formula & space group & method & volume per atom [A^3/atom] \\
\hline
Ba$_2$SrTeO$_6$ & I4/m & DFT-r2SCAN & 15.9 \\